compound, symmetry, system, method, result
LaRhGa5, P4/mmm, "In substituting for Ga (12-fold site), 1 in 20", DFT (r2SCAN), lattice constant a 4.427 Å; unit cell dimension c 7.022 Å; mean distance between the dopant and its 12 nearest neighbours 3.160 Å; ΔV/V (per-atom volumes) 1.111 %
Co₂Ni₂Cu(10-10), "P-3m1, no. 164", 4.3 Å thick film, DFT-PBEsol, surface formation energy 2.87 J/m²
Fe₂Co₃Pt, "P4/mmm, no. 123", "neutral v_Co defect (14-fold site), 24-atom host supercell", DFT-PBEsol, D(E) averaged from about 0.4 eV below to about 0.4 eV above E_F 0.890 states/eV per atom; near-E_F spin polarization -46.41 %; M_tot per cell 41.95 μB; maximum local spin moment 2.746 μB
anatase-type TaNO, -, -, DFT (r2SCAN), shear modulus (VRH average) 74.41 GPa; E_Hill 200.8 GPa; elastic stiffness c11 488.6 GPa; elastic stiffness c12 129.7 GPa; elastic stiffness c13 163.0 GPa; elastic stiffness c33 230.6 GPa